amorphous In-Ga-Zn oxide (In:Ga:Zn = 5:1:6), In atom (bonded to 5 O; to 6 O without the defect; 2.13 Å from the defect) at an O vacancy (charge 0; the missing O was bonded to 4 In; nearest metals In at 1.5 Å, In at 2.1 Å, In at 2.2 Å, In at 2.6 Å and Zn at 3.7 Å) / r2SCAN (remark: not checked against measurements; a learned potential made the glass; with the core hole its sign may differ) / initial-state In 1s core-level shift (CLS) from the mean In binding energy in the defect-free film 0.60 eV / initial-state In 1s core-level binding energy shift relative to the same atom in the defect-free structure 0.44 eV
reaction cod* + O* → cyclo[CH2CH2CHCHCH2CHCHCH]* + OH* on Rh(211), cod: 1,5-cyclooctadiene / harmonic transition-state theory on RPBE//rev-vdW-DF2 / log10 of the forward rate constant in s⁻¹ at 200 °C, per site at unit coverages -3.8 / log10 of the forward rate constant in s⁻¹ at 300 °C, per site at unit coverages -0.9 / log10 of the forward rate constant in s⁻¹ at 400 °C, per site at unit coverages 1.2 / log10 of the reverse rate constant in s⁻¹ at 300 °C, per site at unit coverages -3.3
one Ir atom on free-standing monolayer h-BN with a single B vacancy whose 3 rim atoms are replaced by O, where it lands / r2SCAN+rVV10 / net Bader charge of Ir 0.21 e / Hirshfeld magnetic moment of Ir 0.74 μ_B / total spin moment M_tot 1 μ_B / distance of closest approach between Ir and O atoms 1.90 Å / distance of closest approach between Ir and B atoms 1.98 Å
the gas-phase dissociative ionization e⁻ + WO2(NEtMe)2 → WO2(NEtMe)⁺ (rearranged) + NEtMe + 2 e⁻ / ωB97M-V//ωB97X-D3(BJ) (remark: not checked against measurements) / thermochemical threshold at 0 K 11.90 eV